{"formula": "the aqueous cleavage of the Si-N bond of Si(NHSiH3)2(NH2)-NH2 (a cluster model of silicon nitride) by OH⁻ with N(CH3)4⁺", "case": "3 further explicit waters, etchant at 1 mol/L, its parts already together, associative path", "xc": "ωB97M-V/SMD//B3LYP-D4", "remark": "this method missed its lab check; the change with temperature is unreliable; ωB97M-V's Si-N barriers are far below those from measured etch rates", "Gibbs energy barrier at 80 °C (largest rise from the reactants or any minimum reached first) [kJ/mol]": 61.4, "log10 of the Eyring rate per bond in s⁻¹ (80 °C, 1 mol/L of preassociated etchant)": 3.8}